Simulation summary

## (0001) face of GaN with three quarters of its outermost gallium atoms bound to NH2 and the remainder to NH3, surface N atom (bonded to 2 H and Ga; accepting 2 H bonds from N, donating 2 H bonds to N; level with the surface's top heavy atom; one of 9 alike)
HSE06 ΔSCF on r²SCAN+rVV10 geometries results
remark: its lab check passed, but had no case like this; the slab has an unscreened polarization field
core-level N 1s binding energy (from the vacuum level, calibrated to one measured line): 401.88 eV